Computed values

- stibnite Sb2S3 (space group Pnma), interstitial Au: r2SCAN+rVV10 Au–S nearest-neighbour bond length for charge +3 2.32 angstrom, Au–S nearest-neighbour bond length for charge +1 2.29 angstrom, Au–S nearest-neighbour bond length for charge -1 2.54 angstrom